| crystal | system | theory | remark | BDE at 0 K [eV] |
|---|---|---|---|---|
| the gas-phase dissociation GeCl2(OH) → GeCl2 + OH | - | r²SCAN-D4//ωB97X-D3(BJ) | not checked against measurements | 2.30 |
| the gas-phase dissociation SiMe2F(NHSiMe3) → SiMe2F + NHSiMe3 | - | r²SCAN-D4//ωB97X-D3(BJ) | not checked against measurements | 4.83 |
| the gas-phase dissociation AlH3(NEtMe2) → AlH3 + NEtMe2 | - | ωB97M-V//ωB97X-D3(BJ) | not checked against measurements | 1.34 |
| WF2Cl → WFCl + F (gas phase) | - | CCSD(T)//ωB97X-D3(BJ) | not checked against measurements; a ground state's spin is unsure | 5.46 |
| gas-phase dissociation 1-C4H8 → C2H5 + C2H3 | parent molecule: 1-butene | CCSD(T)//ωB97X-D3(BJ) | not checked against measurements | 4.22 |
| the gas-phase dissociation SiH2FBr → SiH2F + Br | - | r²SCAN-D4//ωB97X-D3(BJ) | not checked against measurements | 4.07 |
| MnOBr2 → MnBr2 + O (gas phase) | - | PBE0-D3(BJ)//ωB97X-D3(BJ) | not checked against measurements | 2.29 |
| gas-phase dissociation SiMe3I → SiMe3 + I | - | B2GP-PLYP-D3(BJ)//ωB97X-D3(BJ) | not checked against measurements | 3.51 |
| gas-phase dissociation Ni(MeCp) → Ni + MeCp | - | PBE0-D3(BJ)//ωB97X-D3(BJ) | not checked against measurements | 2.55 |
| the gas-phase dissociation RhCl4 → RhCl3 + Cl | - | PBE0-D3(BJ)//ωB97X-D3(BJ) | not checked against measurements; a ground state's spin is unsure | 2.05 |
| gas-phase dissociation MoCl4(PMe3) → MoCl3(PMe3) + Cl | - | r²SCAN-D4//ωB97X-D3(BJ) | not checked against measurements; a ground state's spin is unsure | 3.53 |
| loss of OH from RuCl3(OH) to give RuCl3 in the gas phase | - | r²SCAN-D4//ωB97X-D3(BJ) | not checked against measurements | 2.64 |
| loss of AsH3 from WOCl4(AsH3) to give WOCl4 in the gas phase | - | r²SCAN-D4//ωB97X-D3(BJ) | not checked against measurements | 0.27 |
| gas-phase dissociation WF5(SMe) → WF5 + SMe | - | r²SCAN-D4//ωB97X-D3(BJ) | not checked against measurements | 2.65 |
| the gas-phase dissociation SeH(OEt) → Se(OEt) + H | - | B2GP-PLYP-D3(BJ)//ωB97X-D3(BJ) | not checked against measurements | 2.86 |
| the gas-phase dissociation ZnMe(SH) → ZnMe + SH | - | B2GP-PLYP-D3(BJ)//ωB97X-D3(BJ) | not checked against measurements | 3.65 |
| IrO2I2 → IrO2I + I (gas phase) | - | r²SCAN-D4//ωB97X-D3(BJ) | not checked against measurements | 0.86 |
| the gas-phase dissociation SiF3Br → SiF3 + Br | - | r²SCAN-D4//ωB97X-D3(BJ) | not checked against measurements | 4.18 |
| the gas-phase dissociation IrHF2 → IrF2 + H | - | B2GP-PLYP-D3(BJ)//ωB97X-D3(BJ) | not checked against measurements | 2.72 |
| gas-phase dissociation Si(SiMe3)F3 → Si(SiMe3)F2 + F | - | r²SCAN-D4//ωB97X-D3(BJ) | not checked against measurements | 6.70 |
| gas-phase dissociation HtBu-amd → (CH3)3CNHC(CH2)NC(CH3)3 + H | parent molecule: N,N'-di-tert-butylacetamidine | r²SCAN-D4//ωB97X-D3(BJ) | not checked against measurements | 3.85 |
| gas-phase dissociation Ni(CO)2(thf) → Ni(CO)(thf) + CO | thf: tetrahydrofuran | PBE0-D3(BJ)//ωB97X-D3(BJ) | not checked against measurements | 1.38 |
| gas-phase dissociation Hf(NMe2)2(OH) → Hf(NMe2)(OH) + NMe2 | - | PBE0-D3(BJ)//ωB97X-D3(BJ) | not checked against measurements | 3.77 |
| the gas-phase dissociation AlH2(OMe) → AlH2 + OCH3 | - | r²SCAN-D4//ωB97X-D3(BJ) | not checked against measurements | 4.64 |
| gas-phase dissociation In(vinyl)2 → In(vinyl) + C2H3 | - | r²SCAN-D4//ωB97X-D3(BJ) | not checked against measurements | 1.36 |
| loss of CO from AlCl3(CO) to give AlCl3 in the gas phase | - | B2GP-PLYP-D3(BJ)//ωB97X-D3(BJ) | not checked against measurements | 0.51 |
| gas-phase dissociation Si(OtBu) → Si + OtBu | - | PBE0-D3(BJ)//ωB97X-D3(BJ) | not checked against measurements | 4.47 |
| N2H4 → N2H3 + H (gas phase) | parent molecule: hydrazine | B2GP-PLYP-D3(BJ)//ωB97X-D3(BJ) | not checked against measurements | 3.36 |
| SiH3O → SiH3 + O (gas phase) | parent molecule: siloxy radical | ωB97M-V//ωB97X-D3(BJ) | not checked against measurements | 4.66 |
| the gas-phase dissociation AlMe2(hfac) → AlMe(hfac) + CH3 | hfac: hexafluoroacetylacetonato | B2GP-PLYP-D3(BJ)//ωB97X-D3(BJ) | not checked against measurements | 2.60 |
| WO2(OH)2 → WO(OH)2 + O (gas phase) | - | ωB97M-V//ωB97X-D3(BJ) | not checked against measurements | 6.83 |
| CFClBr2 → CFClBr + Br (gas phase) | - | PBE0-D3(BJ)//ωB97X-D3(BJ) | not checked against measurements | 2.42 |